Simulation summary

HSE06 hybrid DFT gives F9HgLi2Rb3 (P-3m1) a calculated band gap of 1.48 eV.
r2SCAN+rVV10 gives SSeTa4 (P4mm) a colour CIELAB (L*) of 75, a colour CIELAB (a*) of 5, a colour CIELAB (b*) of 5 and a colour CIELAB (C*) of 7.
r2SCAN+rVV10 predicts that Ba5Bi6In2 (Pbam) has a mean Bader basin volume (Ba) of 30.4 Å³, a mean Bader basin volume (In) of 30.2 Å³ and a mean Bader basin volume (Bi) of 51.0 Å³.
r2SCAN meta-GGA gives Ag5Au6Pd (C2/m) a mean Bader charge (Pd) of -0.07 e, a mean Bader charge (Ag) of 0.19 e and a mean Bader charge (Au) of -0.14 e.